DFT results

Formula, System, Method, Remark, Si 2p3/2 CLS vs. the Si site with 3 Cl and one Si as bonded neighbors in gas-phase Si2Cl6 [eV]
"hydroxylated m-HfO2(-111) with 2.3 terminal OH, 2.3 bridging OH and 2.3 H2O per nm²", "Si atom (in Cl4Si2; bonded to Cl and Si, and to 2 O of the surface) of reacted Si2Cl6 (split into Cl4Si2 (on O) and 2 × Cl (on Hf)), adsorbed at an areal density of 0.76/nm²", PBEsol ΔSCF on r2SCAN+rVV10 geometries, not checked against measurements; other products may be lower, -2.03